Computed values

[SevenNet-l3i5 (machine-learned potential)] In3AlGa2S6, sheet (remark: doubtful: the cell and its end members may not have kept one structure): alloy formation energy referenced to the corresponding InGaS2 and InAlS2 sheets = -6.802 meV atom⁻¹
[GGA-PBEsol] In3Al2GaS6, sheet (remark: doubtful: the cell and its end members may not have kept one structure): alloy formation energy referenced to the corresponding InGaS2 and InAlS2 sheets = -3.141 meV atom⁻¹